CdS₄Zn [P2₁/c] / PBEsol / ε(0) 16.7
Hf₂S₁₀Sn₂Zr [P-3m1] / r2SCAN+D3(BJ) / effective mass of electrons 0.75 m_e
Ag₂Bi₄Mg₂Sr₃ [P-3m1], +2.4% (0001) biaxial strain / SCAN0 / theoretical band gap 0.56 eV
KBe4As3 [P4/mmm] / PET-OMAD-S (machine-learned potential) / shear modulus (VRH average) 31.34 GPa / E_Hill 77.08 GPa / elastic stiffness c11 132.2 GPa / elastic stiffness c12 14.03 GPa / elastic stiffness c13 22.86 GPa / elastic stiffness c33 63.44 GPa
K2BiSbO4 [C2] / HSE06 / theoretical band gap 2.69 eV
Be₃CdHg₃S₇ [R3m], uniaxial strain ε = +1% along [0001] / r2SCAN / average strain perpendicular to the loading direction -0.374 %
Co₅Ta₃ [Cmmm] / PBEsol / atomic volume 12.7 A^3/atom
CH2ClI [Pna21] / HSE06+D3(BJ) / theoretical minimum direct band gap 4.651 eV / hole effective mass (harmonic mean over directions) 2.612 m_e
GeInTe₃ [R-3] / TM / effective mass of electrons 0.11 m_e
Cd₄MgS₄Te [R3m], uniaxial strain ε = +1.2% along [0001] / HISS / theoretical band gap 1.12 eV
Ag₂S₂Sr [P-3m1] / r2SCAN / lattice parameter a 4.284 Å / length of lattice vector c 7.020 Å / mass per unit volume 5.470 g/cc / average nearest-neighbor distance 2.724 Å
AlFeGe [I4mm] / PBEsol+DMFT / max. long-lived d moment (PM state) 0.734 μ_B / maximum short-time (τ = 0) d-shell moment 1.766 μ_B / ratio of the quasiparticle effective mass to the band mass 2.499
Cr₃Ge [P6₃/mmc] / HSE06 / theoretical band gap 0.00 eV; vs measured: Cr3Ge (A15, Pm-3n): band gap 0 eV (a metal, no gap)
CaLiP [P6₃/mmc] / PBEsol / minimum optical phonon frequency ω_min at the Γ point (imaginary modes negative) 91.04 cm-1
Ba₃FeO₉Ta₂ [P-3m1], +3% (0001) biaxial strain / r2SCAN / atomic volume 14.2 A^3/atom
GaKS₂ [I-42d] / PBEsol / hole effective mass (harmonic mean over directions) 0.735 m_e / shear modulus (VRH average) 10.91 GPa / E_Hill 29.43 GPa / elastic stiffness c11 79.28 GPa / elastic stiffness c12 28.71 GPa